When weberite-type Nd3NbO7 [Pnma] (at a temperature of 600 K) is calculated with DFT (r2SCAN), the cutoff frequency for 50% of the phonon heat transport in 100 nm grains is 70 cm-1 and the cutoff frequency for 90% of the phonon heat transport in 100 nm grains is 352 cm-1.
We ran r2SCAN+U on Co2O3 [Pbca] (at a temperature of 300 K) and found that its cutoff frequency for 50% of the phonon heat transport in 100 nm grains is 170 cm-1 and its cutoff frequency for 90% of the phonon heat transport in 100 nm grains is 304 cm-1.
When CuInSnSe4 [I-4] (at a temperature of 300 K) is calculated with r2SCAN+rVV10, the cutoff frequency for 50% of the phonon heat transport in 100 nm grains is 38 cm-1 and the cutoff frequency for 90% of the phonon heat transport in 100 nm grains is 65 cm-1.
We ran r2SCAN+U on MnAsO4 [P21/c] (at a temperature of 600 K) and found that its cutoff frequency for 50% of the phonon heat transport in 100 nm grains is 90 cm-1 and its cutoff frequency for 90% of the phonon heat transport in 100 nm grains is 386 cm-1.
We ran r2SCAN+rVV10 on RbSb2 [C2/m] (at a temperature of 300 K) and found that its cutoff frequency for 50% of the phonon heat transport in 100 nm grains is 36 cm-1 and its cutoff frequency for 90% of the phonon heat transport in 100 nm grains is 81 cm-1.
When NaSmTe2 [R-3m] (at a temperature of 300 K) is calculated with r2SCAN+rVV10, the cutoff frequency for 50% of the phonon heat transport in 100 nm grains is 52 cm-1 and the cutoff frequency for 90% of the phonon heat transport in 100 nm grains is 110 cm-1.
When NiSeO3 [Pnma] (at a temperature of 600 K) is calculated with r2SCAN+U, the cutoff frequency for 50% of the phonon heat transport in 100 nm grains is 92 cm-1 and the cutoff frequency for 90% of the phonon heat transport in 100 nm grains is 258 cm-1.
When CsNaSe [P4/nmm] (at a temperature of 300 K) is calculated with r2SCAN+rVV10, the cutoff frequency for 50% of the phonon heat transport in 100 nm grains is 39 cm-1 and the cutoff frequency for 90% of the phonon heat transport in 100 nm grains is 162 cm-1.